When Zr$_{2}$TaBi [P4/mmm, No. 123] is calculated with OFR2, the E$_{f}$ is -0.2 eV per atom. We ran HISS on HfRuGe [Pnma, No. 62] and found that its atomic volume is 16 Å³ per atom. We ran SevenNet-0 (machine-learned potential) on YNi [P6$_{3}$/mmc, No. 194] and found that its E$_{f}$ is -0.4 eV per atom. We ran PBEsol0 on NaCuMnSe$_{2}$ [P3m1, No. 156] and found that its calculated band gap E$_{g}$ is 2.1 eV. We ran TM on a 2D sheet of Ni$_{2}$SnTe$_{2}$ (double layer, interlayer rotation 180°, Te at the Sn top site) and found that its density of states N(E) averaged over approximately E$_{F}$ ± 0.2 eV is 0.607 states/eV per atom. We ran HSE06 on VPdIr$_{4}$ [C2/m, No. 12] and found that its atomic volume is 14 Å³ per atom. When Na2TiAlTe4 [P-3m1] (1 + 1 superlattice) is calculated with vdW-DF2, the atomic volume is 29 Å³ per atom. When ordered KBr$_{0.5}$Cl$_{0.5}$ [P4/mmm, No. 123] (3/3 superlattice) is calculated with r²SCAN, the ε$_{∞}$ (isotropic average) is 2.347, the orientationally averaged refractive index in the long-wavelength limit is 1.532 and the n$_{e}$ − n$_{o}$ is -0.002. When a 2D sheet of GaAlSeS (bilayer, 0° twist, Se atop S) is calculated with HISS, the calculated band gap E$_{g}$ is 2.5 eV. When Fe$_{2}$CuCo$_{2}$NiGa$_{2}$ [P$\bar{4}$m2, No. 115] is calculated with MGGAC, the density of states N(E) averaged over approximately E$_{F}$ ± 0.4 eV is 0.435 states/eV per atom, the spin polarization P close to the Fermi level is -22.32 % and the maximum atom-resolved spin moment is 2.958 μ_B. We ran HSE06 on Si$_{2}$Ge$_{2}$N$_{4}$SO [Cm, No. 8] (1/1 superlattice) and found that its m$_{h}$* (harmonic average over directions) is 2.120 m0. When Zr4NiCo [I422] is calculated with PBEsol+DMFT, the largest local d moment surviving at long times in the paramagnet is 0.157 μ_B, the instantaneous d-shell moment (maximum over sites) is 1.437 μ_B and the m*/m$_{band}$ is 1.088. We ran AFQMC on MgCdTe2 [P-3m1] (1 + 1 superlattice) and found that its cohesive energy of the solid is 2.558 eV per atom. We ran HSE06+D3(BJ) on ZrTiSeTe$_{3}$ [Pm, No. 6] (remark: doubtful: it includes the strain energy of another functional's geometry) and found that its E$_{f}$ is -1.0 eV per atom. When PdPtAuZn [P4/mmm, No. 123] (1/1 superlattice) is calculated with HSE06, the density of states N(E) averaged over approximately E$_{F}$ ± 0.4 eV is 0.401 states/eV per atom, the Hill-averaged shear modulus G$_{H}$ is 47.58 GPa, the E$_{Hill}$ is 130.6 GPa, the elastic stiffness constant C$_{11}$ is 212.0 GPa, the elastic stiffness constant C$_{12}$ is 131.0 GPa and the elastic stiffness constant C$_{13}$ is 162.0 GPa. When InCrFBrCl [Pmmm, No. 47] (1/1 superlattice) is calculated with r²SCAN, the average bond length from Cl to its 2 closest atoms is 2.592 Å.